DFT results

bare W(110), surface W atom (bonded to H and 10 W, and to C of the adsorbate; level with the adsorbate-free surface's top heavy atom) beside reacted GaEt3 (split into C4H10Ga (on W) and C2H5 (on W)), coverage 0.88 per nm² | r²SCAN+rVV10 (remark: other products may be lower) | W–H bond length 2.07 Å | lower end of the W–W bond-length range 2.69 Å | longest W–W bond length 3.17 Å | length of the W-C bond to the adsorbed species 2.39 Å